Al1 Si1 Te1 in R-3m, rhombohedral by AFQMC on cohesion (with the RPA's size correction) -> E_coh (AFQMC) 3.91 eV atom⁻¹, relative correlation contribution to the cohesive energy 39 %
Cd1 S4 Sr3 in Pmmm, orthorhombic by AFQMC on cohesion (with the RPA's size correction) -> E_coh (AFQMC) 4.26 eV atom⁻¹, relative correlation contribution to the cohesive energy 30 %
Al2 Mg1 S4 in I-4, tetragonal by AFQMC on cohesion (with the RPA's size correction) -> E_coh (AFQMC) 4.422 eV atom⁻¹, relative correlation contribution to the cohesive energy 31 %
AlSiSe in R-3m by AFQMC on cohesion (with the RPA's size correction) -> E_coh (AFQMC) 4.27 eV atom⁻¹, relative correlation contribution to the cohesive energy 36 %
Al2 Ca1 O7 Sb2 in R32, rhombohedral by AFQMC on cohesion (with the RPA's size correction) -> E_coh (AFQMC) 5.33 eV atom⁻¹, relative correlation contribution to the cohesive energy 37.2 %
Mg1 Te1 in Fm-3m, cubic by AFQMC on cohesion (with the RPA's size correction) -> E_coh (AFQMC) 3.01 eV atom⁻¹, relative correlation contribution to the cohesive energy 40.8 % [expt.: Mg1 Te1 (phase not stated): cohesive energy = 2.86 eV per atom (heats of formation)]
rock salt SrTe by AFQMC on cohesion (with the RPA's size correction) -> E_coh (AFQMC) 4.04 eV atom⁻¹, relative correlation contribution to the cohesive energy 28 % [expt.: cohesive energy = 165 kcal/mol, or 3.58 eV per atom]
Al2 Mg1 Te4 in I-4, tetragonal by AFQMC on cohesion (with the RPA's size correction) -> E_coh (AFQMC) 3.349 eV atom⁻¹, relative correlation contribution to the cohesive energy 40 %